Computed values

| Formula | Space group | Case | Theory | Remark | Result |
|---|---|---|---|---|---|
| monoclinic HfO2 | P2_1/c, no. 14 | point defect Ir_i, net spin moment: 2 μB for charge +5, 1 μB for charge +4 | r2SCAN meta-GGA | an unsure charge correction; one charge would lose its carrier to a band; the host also self-traps holes; such energies were too low in their lab check | vertical valence-band-to-defect transition energy, initial charge +5 0.36 eV |
| gas-phase reaction GeMe(OH)3 → GeMe(OH)2 + OH | - | - | ωB97M(2)//PBE0-D3(BJ) | not checked against measurements | ΔH_diss(298 K) of the bond 452.3 kJ mol⁻¹ |
| Cp ligand loss from Al(N(CH3)2)2(Cp)* to give Al(N(CH3)2)2* and adsorbed Cp on the Al/Ni-terminated (110) surface of NiAl | - | - | harmonic transition-state theory on optB88-vdW//rev-vdW-DF2 | the same calculation in rev-vdW-DF2 missed its lab check on barriers | log10 of the rate constant of the forward reaction in s⁻¹ at 200 °C 5.1; log10 of the rate constant of the forward reaction in s⁻¹ at 300 °C 6.6; log10 of the rate constant of the forward reaction in s⁻¹ at 400 °C 7.6; common logarithm of the rate constant of the back reaction in s⁻¹ per site, at 300 °C and unit coverages 7.2; log10 of the reaction probability per gas-surface collision at 300 °C 0.0 |
| monoclinic ZrO2 | P21/c | Te on O's site, on the O site with 4 Zr neighbours at a mean 2.21 Å, net spin 1 μB at charge +5 and 0 μB at charge +4, in a metastable form at charge +4 | HSE06 hybrid DFT | it has rearranged away from the named sites; one charge is never the lowest (negative U); an unsure charge correction; the host also self-traps holes; such barriers missed their lab check, and real ones can be far lower | height of the crossing point above the initial-state minimum in the configuration coordinate diagram, hole capture at q = +4 0.07 eV; Marcus hole-capture barrier, q = +4 0.05 eV |
| N dangling bond (backed by two Si) near the interface of Si3N4 on the polar faces of Al0.25Ga0.75N | - | 5.2 Å into the amorphous Si3N4 from interface 1, the metal face, (0001), of Al0.25Ga0.75N against Si3N4, total charge 0, reaction: N• + H2 → N-H + H | RPBE + transition-state theory with a kT/h prefactor | one path at one site in one model; not checked against measurements | base-10 logarithm of the zero-point-corrected forward rate in s⁻¹ at 125 °C 7.2; base-10 logarithm of the zero-point-corrected forward rate in s⁻¹ at 400 °C 9.8; log10 of the backward rate constant in s⁻¹, including ZPE correction, at 125 °C 7.0; log10 of the backward rate constant in s⁻¹, including ZPE correction, at 400 °C 9.7 |
| non-crystalline InGaZnO4 | - | In atom (bonded to 5 O; 3.14 Å from the defect) at an O vacancy holding one H (charge -1; as H on metal; the missing O was bonded to 1 Ga and 3 Zn; nearest metals Zn at 1.8 Å, Zn at 1.9 Å, Zn at 2.0 Å, Ga at 3.0 Å and In at 3.3 Å) | r2SCAN meta-GGA | not checked against measurements; a learned potential made the glass; it may ionize in a larger cell; metals trap two of the electrons, and in HSE06 such forms are almost never as stable as charge +1; without the cell's charged background, about 0.2 eV higher per unit of positive charge; with the core hole its sign may differ | In 1s binding energy shift in the initial-state approximation, relative to the In mean in the pristine film 0.02 eV; In 1s BE shift (initial state only, same atom, defective minus pristine) 0.17 eV |
| an isolated pair of neutral Sc and Tl atoms | - | lowest electronic state found, positive if the Tl end is positive | scalar-relativistic r²SCAN | - | dipole moment at R = 2.2 Å -0.62 D; dipole moment at R = 2.4 Å -0.72 D; dipole moment at R = 2.6 Å -0.69 D |
| clean cobalt (0001) surface | - | HfCl4 adsorbed on a full inhibitor layer of aniline (bound by aniline → C6H6N* + ½ H2; 2.0 per nm²), less one molecule per cell,, 1.47 nm² slab cell, gas phase at 10 Pa | transition-state theory on rev-vdW-DF2//r²SCAN+rVV10 | not checked against measurements; with estimated vibrations | log10 of the equilibrium fractional coverage of the molecular (non-dissociated) precursor state at 250 °C, ignoring its reactions 0.0 |
| polar Pca2₁ Hf0.5Zr0.5O2 containing La on 6.25% of cation sites together with compensating O-site vacancies on 1.56% of O sites | - | (111) film with εxx = εyy = +1% in the film plane, one quasirandom Hf15Zr15La2O63 supercell, monodomain, index 1 for the long axis, index 3 for the polarization direction relative to fluorite | DFT-LDA | not checked against measurements | elastic constant C11 356 GPa; elastic constant C22 365 GPa; elastic constant C33 361 GPa; elastic constant C23 125 GPa; elastic constant C13 115 GPa; elastic constant C12 141 GPa |
| atomic B adsorbed on Si-terminated C54-TiSi2(111) | - | - | rev-vdW-DF2 | the surface itself rearranges | nearest surface Si distance from adsorbate B 1.95 Å; nearest surface Ti distance from adsorbate B 2.27 Å |
| removal of one fluorine atom from an isolated HfFCl molecule to leave HfCl | - | - | ωB97M-V//ωB97X-D3(BJ) | not checked against measurements | BDE(0 K) 6.81 eV |
| wurtzite AlN with Zn on 16.7% of the cation sites and Zr on 16.7% of the cation sites | - | stress-free, one quasi-random Al32Zn8Zr8N48 cell | r²SCAN+rVV10 | - | c-axis longitudinal speed of sound under open-circuit conditions 8.42 km s⁻¹ |
| amorphous In-Ga-Zn-O (In:Ga:Zn = 1:3:2) | - | O atom (neighbours Ga at 1.88 Å (which has 5 O), In at 2.10 Å (5 O), In at 2.18 Å (6 O)), defect-free, melt-quenched sample 3, broadened by 1 eV, energy scale aligned to the experimental peak of ZnO | LAK with a full core hole on r²SCAN geometries | not checked against measurements; a learned potential made the glass | cross section at the 1st of 4 maxima in the O K-edge NEXAFS spectrum 0.87 Mb; peak absorption cross section at the oxygen K edge (2nd peak out of 4) 0.70 Mb; peak absorption cross section σ_peak at the oxygen K edge (3rd peak out of 4) 0.80 Mb; oxygen K-edge X-ray absorption cross section at peak 4 of 4 0.29 Mb |
| Si(110) surface with all other sites capped by H | - | band of the Si-H stretch of SiH bonded to two Cl and Si (one mode per cell) at the reacting site after the step SiH2Cl2(g) → SiHCl2* + H* (at two bonded surface atoms (bare Si and bare Si)), in-plane cell area of 1.3 nm² | r²SCAN+rVV10 | not checked against measurements; this method's intensities are noisy on Si and Ge, and weak ones by twofold or more; the product may have lower forms | infrared intensity per cell for polarization perpendicular to the surface 0.0 km/mol |
| magnesium–ruthenium neutral-atom pair in isolation | - | lowest electronic state found, head-on collision, vs. center-of-mass energy | scalar-relativistic Hartree-Fock | not checked against measurements | closest-approach distance at 1 eV 2.196 Å; closest-approach distance at 3 eV 1.919 Å; closest-approach distance at 10 eV 1.565 Å; closest-approach distance at 30 eV 1.278 Å; closest-approach distance at 100 eV 0.988 Å; closest-approach distance at 300 eV 0.733 Å |
| (110)-oriented TiO2/SiO2 superlattice in the rutile structure | - | 1 and 3 cation planes in turn, stress-free, space group Pmc21, the ideal rutile cell's axes a ≤ b | DFT-LDA | not checked against measurements; undoped rutile TiO2 comes out much too soft | mean polar displacement Δ_Ti along a 0.000 Å; average b-axis polar displacement of titanium atoms 0.000 Å; polar displacement parallel to c averaged over titanium sites 0.062 Å; ionic polarisation (point-charge model, formal valences) 5.5 μC/cm2 |
| Ir | Fm-3m, no. 225 | under (111)[11-2] shear, all other stress components relaxed | r2SCAN meta-GGA | - | elastic strain energy per atom at a shear strain of 1.4% 1.8 meV per atom; elastic strain energy per atom at a shear strain of 3.5% 11.3 meV per atom; elastic strain energy per atom at a shear strain of 7% 43.7 meV per atom; elastic strain energy per atom at a shear strain of 10.5% 92.9 meV per atom |
| Cl substituting for Co at the Σ3 (112)[1-10] symmetric tilt grain boundary in fluorite CoSi2 | - | solute coverage 0.96 atoms/nm² | RPBE | not checked against measurements | lowest segregation energy relative to the same kind of site in bulk CoSi2 (negative if bound) -0.56 eV |
| gaseous RuI4⁺ | - | doublet, cation of: ruthenium tetraiodide | B2GP-PLYP-D3(BJ)//ωB97X-D3(BJ) | - | ΔEel(doublet → quartet) 0.55 eV |
| polar orthorhombic (Pca21) ZrO2 with Se on 6.25% of the anion sites | - | stress-free, Zr32O60Se4 cell | r²SCAN+rVV10 | - | density ρ 6.123 g cm⁻³; effective IR-active phonon frequency 278 1/cm |
| gaseous tris(dimethylamino)silane (SiH(NMe2)3) | - | C atom (bonded to 3 H and N; one of 6 alike), isolated molecule | r²SCAN ΔSCF on r²SCAN+rVV10 geometries | - | C 1s XPS binding energy on the vacuum scale with single-line experimental calibration 291.11 eV; XPS chemical shift of C 1s vs. C bonded to 4 H in CH4(g) 0.27 eV; initial-state contribution to the C 1s core-level shift relative to C bonded to 4 H in gas-phase CH4 1.00 eV; screening contribution to the C 1s binding energy shift with respect to C bound to 4 H atoms in gaseous CH4 -0.73 eV |
| the aqueous cleavage of the Ge-Ge bond of Ge(GeH3)F2-GeH3 (a cluster model of germanium) by F⁻ | - | 3 further explicit waters, etchant at 1 mol/L, associative path | ωB97M-V/C-PCM//B3LYP-D4 | this method missed its lab check | ΔG‡ of TS4 (H transfer) measured from the separated reactants at 25 °C 96.9 kJ mol⁻¹; free energy of the product complex with respect to the isolated reactants at 25 °C -25.1 kJ mol⁻¹ |
| Al at the coincidence boundary between Mo (110) and TiN (001) | - | most stable site, solute coverage 1 atom per 0.84 nm², 12:10 coincidence cell, 26.2° rotation, TiN strained -1.9% and -4.1% | r2SCAN meta-GGA | an idealized interface, with no sites tried inside the TiN | solute-to-nearest-Mo distance for the Al solute 2.62 Å; Bader charge of the Al solute 1.08 e; Voronoi volume of the Al solute 16.0 Å^3 |
| methylated amorphous SiO2 (a model of SiOCH), with 2.8 Si-CH3 and 1.4 OH per nm² | - | RuO4 adsorbed on a full inhibitor layer of HCOOH (bound by HCOOH + OH* → CHO2* + H2O; 1.4 per nm²), less one molecule per cell,, 1.45 nm² cell | optB88-vdW//r²SCAN+rVV10 | not checked against measurements; one patch of a glass that a learned potential made; the slab may have a lower form | adsorption energy of the intact molecule, negative when bound -0.66 eV |
| N2H4 adsorbed on the Ru(0001) surface precovered with 6.9 × 10^14 Cl atoms/cm² | - | in-plane cell area 1.02 nm² | r²SCAN+rVV10//rev-vdW-DF2 | the same calculation in rev-vdW-DF2 missed its lab check on clean surfaces | adsorption energy ΔE_ads (exothermic negative) -1.96 eV; adsorption energy penalty vs. the clean surface (positive = weaker binding) -0.04 eV |
| non-crystalline Ga2O3 | - | O atom (bonded to 3 Ga; 3.11 Å from the defect) at an O vacancy (charge +2; the missing O was bonded to 3 Ga; nearest metals Ga at 2.1 Å, Ga at 2.4 Å, Ga at 3.0 Å, Ga at 3.2 Å and Ga at 3.5 Å) | LAK on r²SCAN geometries | such values missed their lab check; a learned potential made the glass; the structure isn't a minimum in HSE06; includes a lasting rearrangement of the glass | ¹⁷O QCC (C_Q) 5.56 MHz |
| In-Ga-O in the amorphous phase (In:Ga at. ratio 3:1) | - | O atom (neighbours In at 2.12 Å (which has 5 O), In at 2.13 Å (5 O), In at 2.21 Å (5 O), In at 2.44 Å (6 O); 1.59 Å from the defect) at an O vacancy (charge +2; the missing O was bonded to 3 In; nearest metals In at 2.3 Å, In at 2.4 Å, In at 2.5 Å, In at 2.8 Å and Ga at 3.7 Å), broadening of 1 eV, energy axis shifted so the ZnO peak matches experiment | LAK with a full core hole on r²SCAN geometries | not checked against measurements; a learned potential made the glass | cross section at the 1st of 5 maxima in the O K-edge NEXAFS spectrum 1.17 Mb; peak absorption cross section at the oxygen K edge (2nd peak out of 5) 0.60 Mb; peak absorption cross section σ_peak at the oxygen K edge (3rd peak out of 5) 0.50 Mb; oxygen K-edge X-ray absorption cross section at peak 4 of 5 0.41 Mb; oxygen K-edge X-ray absorption cross section at peak 5 of 5 0.39 Mb |
| CH3CH2CH2CH3 on the (111) surface of rhodium | - | - | rev-vdW-DF2 | this method missed its lab check | adsorption energy ΔE_ads (exothermic negative) -0.56 eV; E_f (vs. CH4(g), H2(g)) 1.39 eV |
| calcium–lead neutral-atom pair in isolation | - | lowest-lying state found, classical elastic scattering, repulsive part of the interaction, vs. relative kinetic energy | scalar-relativistic ωB97M-V | not checked against measurements | diffusion cross section at 100 eV 5.06 Å²; diffusion cross section at 300 eV 3.04 Å²; diffusion cross section at 1000 eV 1.62 Å²; diffusion cross section at 3000 eV 0.841 Å² |
| surface-bound SiCH3 on silicon-terminated NbSi2(10-12) | - | - | optB88-vdW//rev-vdW-DF2 | the same calculation in rev-vdW-DF2 missed its lab check | formation energy relative to CH4(g), SiH4(g) and H2(g) -0.49 eV |
| the reaction SiClI* → SiI* + Cl* on Si-terminated TiSi(210) (axes b < c < a) | - | - | rev-vdW-DF2 | - | breaking Cl-Si bond distance at the TS 3.02 Å; imaginary frequency of the transition state (magnitude, rigid slab) 80 1/cm; net QTAIM charge on the adsorbate in the transition state -0.78 e; E_ZPE(TS) − E_ZPE(IS) -0.01 eV |
| polar Pca2₁ ZrO2 containing Sr on 3.12% of cation sites together with compensating O-site vacancies on 1.56% of O sites | - | (001) layer under equibiaxial strain of -3%, one Zr31SrO63 special quasi-random cell, domain-wall-free switching with interchange of spacer and polar sublayers | HSE06 on r²SCAN+rVV10 geometries | not checked against measurements | energy barrier for polarization reversal 50.1 meV per formula unit |